Q: What does r2SCAN give for a (110)-oriented Na2InAlSn4 surface (C2, No. 5)?
A: The E_surf is 0.5 J/m².